Computed values

Q: What does r2SCANh give for triclinic SiTe8Se7O32 (space group #1)?
A: The calculated band gap with spin-orbit coupling is 4.13 eV, the density is 4.63 g/cm³ and the energy above competing phases is 58 meV/atom.

Q: What does r2SCAN+rVV10 give for triclinic MnGe7As8Te20 (space group #1)?
A: The formation energy is -0.04 eV/atom.

Task: estimate the DFT-r2SCAN result for triclinic Ag16Hg7Ge8NbS32 (space group #1).
Answer: formation energy -0.30 eV/atom

Task: estimate the the study of a defect (r2SCAN+rVV10, against HSE06's band edges) result for interstitial H in Ag2GeTe2S (space group Cmc21).
Answer: defect's formation energy in mid-gap, under the growth that favours it 1.17 eV

Task: estimate the DFT-HSE06 result for LaSnO (space group P4/nmm).
Answer: calculated band gap 0.00 eV

Task: estimate the DFT-HSE06 result for orthorhombic Cu2MgSiSe2S2 (space group #31).
Answer: calculated band gap 2.76 eV

Q: What does DFT-r2SCAN give for tetragonal CaLaCo4As4 (space group #123) (remark: the magnetic order is undecided)?
A: The largest atomic moment is 0.95 μB, the magnetisation is 0.26 T, the size of the spin polarisation at Fermi level is 13 % and the lead of parallel spins over the best other order is 4 meV per magnetic atom.

Task: estimate the HSE06, as a correction to r2SCAN+rVV10 result for tetragonal Hg2Cd2ZnTe5 (100) (space group #119).
Answer: ionisation energy by HSE06 5.36 eV and electron affinity by HSE06 4.39 eV